Calculated properties

- triclinic Ca₃Fe₃N₅ (P1̄, No. 2), (100)-oriented surface, terminated by N over Ca: DFT (r2SCAN) site-projected magnetic moment of the outermost Fe atoms 2.07 Bohr magnetons
- orthorhombic Cr₃GeC (Cmcm, No. 63), (010)-oriented surface, terminated by Ge over 2 Cr: DFT (r2SCAN) site-projected magnetic moment of the outermost Cr atoms 2.10 Bohr magnetons
- Ba2MnV2O8(OH) (P21/m), (001) surface, ending in 2 O over Ba: r2SCAN+U site-projected magnetic moment of the outermost Mn atoms 3.33 Bohr magnetons
- C4H8Cl2NpO3 (C2/c), (11-1) surface, ending in Cl (out of HCl) over H, H (out of HCl) and H: r2SCAN+rVV10 site-projected magnetic moment of the outermost Np atoms 0.79 Bohr magnetons
- Sr2Cu(BO3)2 (P21/c), (001) surface, ending in half a plane of Cu over O: DFT (r2SCAN) site-projected magnetic moment of the outermost Cu atoms 0.00 Bohr magnetons
- farringtonite-type MgCo₂(PO₄)₂, (010)-oriented surface, terminated by CoO (out of CoO₂) over PO, O (out of CoO₂) and O: r2SCAN+U site-projected magnetic moment of the outermost Co atoms 2.39 Bohr magnetons
- Cu3Au-type MnNi₃, (111)-oriented surface, terminated by MnNi₃ over MnNi₃: DFT (r2SCAN) site-projected magnetic moment of the outermost Mn atoms 3.81 Bohr magnetons, site-projected magnetic moment of the outermost Ni atoms 0.75 Bohr magnetons
- L21 CeAu₂In, (100)-oriented surface, terminated by a half-occupied layer of Au over CeIn: DFT (r2SCAN) site-projected magnetic moment of the outermost Ce atoms 0.97 Bohr magnetons
- α-Gd, (101̄1)-oriented surface, terminated by Gd over Gd: DFT (r2SCAN) site-projected magnetic moment of the outermost Gd atoms 7.78 Bohr magnetons
- tetragonal HfNbO₄ (I4₁md, No. 109), (110)-oriented surface, terminated by 2 O over HfNb: DFT (r2SCAN) site-projected magnetic moment of the outermost Nb atoms 0.33 Bohr magnetons
- α-MnF₄, (211)-oriented surface, terminated by F over F and 3 F: r2SCAN+U site-projected magnetic moment of the outermost Mn atoms 2.34 Bohr magnetons
- triclinic Gd₃(BO₃)S₃ (P1̄, No. 2), (011)-oriented surface, terminated by S over O: DFT (r2SCAN) site-projected magnetic moment of the outermost Gd atoms 6.96 Bohr magnetons
- K2MnS2 (Ibam), (130) surface, ending in K over half a plane of S and KS: r2SCAN+rVV10 site-projected magnetic moment of the outermost Mn atoms 4.00 Bohr magnetons
- Rb3Mn2Cl7 (I4/mmm), (112) surface, ending in half a plane of Cl over Cl, Rb, half a plane of Cl and Mn: r2SCAN+U+rVV10 site-projected magnetic moment of the outermost Mn atoms 4.36 Bohr magnetons
- orthorhombic V₆ZnAl₅ (Immm, No. 71), (011)-oriented surface, terminated by a half-occupied layer of Zn over V: DFT (r2SCAN) site-projected magnetic moment of the outermost V atoms 2.34 Bohr magnetons
- MnIr2Te6 (C2/m), (010) surface, ending in MnIr2Te6 over MnIr2Te6: DFT (r2SCAN) site-projected magnetic moment of the outermost Mn atoms 3.93 Bohr magnetons